Computed values

compound	symmetry	method	result
As4Te3	#166	r²SCAN+rVV10	cell volume per atom 26.0 Å³ per atom
Cs2Ag2VTe4	C222	r²SCAN+rVV10	Cs 5p PDOS per atom integrated over occupied states 6.0; DOS-weighted average of E − EF over occupied Cs 5p states -9.13 eV; Ag 4d PDOS per atom integrated over occupied states 9.9; DOS-weighted average of E − EF over occupied Ag 4d states -4.39 eV; V 3d PDOS per atom integrated over occupied states 3.8; DOS-weighted average of E − EF over occupied V 3d states -1.88 eV